vdW-DF-cx run on Ni2PtSi4 in #166 finished: average DOS within approximately ±0.2 eV of the Fermi level = 0.272 states/eV per atom
PBEsol run on BaVMnP2 in I-4m2, -1.5% biaxial strain in the (001) plane (remark: doubtful) finished: average DOS within approximately ±0.2 eV of the Fermi level = 0.584 states/eV per atom, near-EF spin polarization = -25.04 %, largest atomic spin magnetic moment = 1.716 μB, E_strain = 2.135 meV per atom, average in-plane stress (tensile positive) = -1.053 GPa
PBEsol run on Ga2Mg6Zn in #189 finished: average DOS within approximately ±0.2 eV of the Fermi level = 0.458 states/eV per atom
HSE06 run on C4HfSiV2 in #156, at a pressure of 8 GPa finished: average DOS within approximately ±0.2 eV of the Fermi level = 0.255 states/eV per atom
r2SCAN+rVV10 run on Co5Hf4Y in #123 finished: average DOS within approximately ±0.2 eV of the Fermi level = 0.903 states/eV per atom
HSE06 run on Cd6Mg2Sr in #71 (remark: doubtful) finished: average DOS within approximately ±0.2 eV of the Fermi level = 0.265 states/eV per atom
PBEsol run on AuBaP2Rh in #119 finished: average DOS within approximately ±0.2 eV of the Fermi level = 0.796 states/eV per atom, GH = 24.07 GPa, E_Hill = 64.97 GPa, elastic constant C11 = 126.7 GPa, elastic constant C12 = 42.40 GPa, elastic constant C13 = 57.02 GPa
LDA run on Fe5Ge in #164 finished: average DOS within approximately ±0.2 eV of the Fermi level = 0.915 states/eV per atom, near-EF spin polarization = -18.90 %, largest atomic spin magnetic moment = 2.394 μB
rev-vdW-DF2 run on ordered W3Te0.5S1.5 in #38 finished: average DOS within approximately ±0.2 eV of the Fermi level = 0.699 states/eV per atom
LDA run on Bi2CaSn2 in #166, -2% equibiaxial strain in (10-10) finished: average DOS within approximately ±0.2 eV of the Fermi level = 0.088 states/eV per atom, E_strain = 5.577 meV per atom, average in-plane stress (tensile positive) = -1.516 GPa
SCAN run on OSSc2Zr6 in #225 finished: average DOS within approximately ±0.2 eV of the Fermi level = 0.539 states/eV per atom
HSE06 run on Hf3P2Sc in #115, in the unit cell of Hf3ScAs2 finished: average DOS within approximately ±0.2 eV of the Fermi level = 0.498 states/eV per atom